Calculated properties

amorphous SiO2 surface with an OH density of 4.1 nm⁻², reaction C4H10O3P* + H* → C4H10 + HO3P* at a full inhibitor layer of butylphosphonic acid (bound by BuPO3H2 + OH* → PC4H10O3* + H2O; 3.4 per nm²), 1.45 nm² cell by r2SCAN+rVV10 (remark: one patch of a glass that a learned potential made; the slab has a lower form) → QTAIM charge of the reacting O atom at the transition state -1.55 e, QTAIM charge of the reacting H atom at the transition state 0.26 e, QTAIM charge of the reacting C atom at the transition state -0.32 e, QTAIM charge of the reacting P atom at the transition state 3.52 e